First-principles data

rutile chromium dioxide (space group P4₂/mnm, tetragonal) | MS2 | mean density of states in a window of roughly ±0.2 eV centred on E_F: 0.147 states/eV per atom | degree of spin polarisation around E_F: 100 % | maximum local spin moment: 2.080 μB
tetragonal CaCu₉Cd₂ (space group P4/mbm, tetragonal), (100) surface plane, 4.1 Å thick film | r2SCAN+SOC | mean density of states in a window of roughly ±0.2 eV centred on E_F: 0.398 states/eV per atom